Task: estimate the r²SCAN+rVV10 on r²SCAN geometries result for interstitial Au in amorphous As2Se3 (lowest-energy site per supercell, averaged over supercells) (remark: not checked against measurements; a learned potential made the glass; the guest binds to a flaw of the glass in some cells).
Answer: transition level (+1/-1) above Ev 0.64 eV

Task: estimate the r²SCAN+rVV10 with spin–orbit coupling result for Se-substitutional Mo in freestanding ML 2H-MoSe2 (remark: such values missed their lab check).
Answer: donor level (+1/0) above Ev 0.22 eV, donor level (+1/0) below Ec 1.24 eV, (+1/0) charge transition level relative to the vacuum level -5.26 eV, acceptor level (0/-1) above Ev 1.13 eV, acceptor level (0/-1) below Ec 0.33 eV and (0/-1) charge transition level relative to the vacuum level -4.35 eV

Task: estimate the hybrid DFT (HSE06) result for a chromium interstitial defect (Cr_{i}) in monoclinic ScAl7N8 (Cm) (chemically ordered alloy) (remark: a lower state may be missing; not converged with the cell's size; less sure for a partly filled d or f shell; the host's gap may be too narrow; this method missed its lab check).
Answer: acceptor level (0/-1) above Ev 4.61 eV and acceptor level (0/-1) below Ec 0.77 eV

Task: estimate the DD-RSH-CAM result for a nickel interstitial defect (Ni_{i}) in zincblende BP (F-43m) (remark: a lower state may be missing; less sure for a partly filled d or f shell; this method missed its lab check).
Answer: donor level (+1/0) above Ev 1.10 eV and donor level (+1/0) below Ec 0.85 eV

Q: What does DD-r²SCAN give for fluorine at the oxygen position adjacent to an oxygen vacancy defect (FO–VO) in low quartz (SiO2) (charge-state-specific ground-state geometry) (remark: not checked against measurements)?
A: The donor level (+1/0) above Ev is 6.75 eV, the pressure derivative of the (+1/0) level position above the valence-band maximum is 94 meV/GPa and the pressure dependence of the (+1/0) level depth below EC, d(EC − ET)/dP is 35 meV/GPa.

Q: What does G₀W₀@r²SCAN + r²SCAN relaxation energies give for germanium at the magnesium position (GeMg) in rutile MgF2 (remark: the host's gap may be too narrow; not converged with the cell's size; not checked against measurements)?
A: The acceptor level (0/-1) above Ev is 11.20 eV.

Q: What does r²SCAN with HSE06 band edges + a hydrogenic model with r²SCAN's band mass give for a sodium interstitial defect (Na_{i}) in anosovite-type Ta3N5 (remark: a lower state may be missing)?
A: The donor level (+1/0) above Ev is 2.27 eV and the donor level (+1/0) below Ec is 0.00 eV.

Task: estimate the DD-RSH-CAM result for chromium at the zinc position (CrZn) in wurtzite ZnO (P63mc) (remark: less sure for a partly filled d or f shell; the host's gap may be too wide; this method missed its lab check).
Answer: double donor level (+2/+1) above Ev 1.86 eV and double donor level (+2/+1) below Ec 2.08 eV

Task: estimate the DD-r²SCAN result for Si on La's site next to interstitial O in hexagonal La2O3 (P-3m1) (in its lowest form at each charge) (remark: the pair may not be bound; not checked against measurements).
Answer: transition level (+1/-1) above Ev 2.02 eV, pressure derivative of the (+1/-1) level position above the valence-band maximum -9 meV/GPa and pressure dependence of the (+1/-1) level depth below EC, d(EC − ET)/dP 12 meV/GPa

Q: What does r²SCAN+rVV10 give for free-standing 1T-PtS2 monolayer with N at the S site (remark: such values missed their lab check)?
A: The donor level (+1/0) above Ev is -0.19 eV, the donor level (+1/0) below Ec is 2.25 eV, the (+1/0) charge transition level relative to the vacuum level is -6.87 eV, the acceptor level (0/-1) above Ev is 1.84 eV, the acceptor level (0/-1) below Ec is 0.22 eV and the (0/-1) charge transition level relative to the vacuum level is -4.83 eV.

Q: What does r²SCAN+rVV10 give for Zr vacancy in freestanding monolayer 1T-ZrS2 (remark: such values missed their lab check)?
A: The transition level (+2/0) above Ev is 0.11 eV, the transition level (+2/0) below Ec is 1.43 eV, the (+2/0) charge transition level relative to the vacuum level is -6.69 eV, the transition level (0/-2) above Ev is 1.25 eV, the transition level (0/-2) below Ec is 0.29 eV and the (0/-2) charge transition level relative to the vacuum level is -5.55 eV.

Task: estimate the r²SCAN with HSE06 band edges + a hydrogenic model with r²SCAN's band mass result for a copper interstitial defect (Cu_{i}) in zincblende ZnSe (remark: a lower state may be missing; less sure for a partly filled d or f shell; the host's gap may be too narrow).
Answer: donor level (+1/0) above Ev 2.40 eV and donor level (+1/0) below Ec 0.02 eV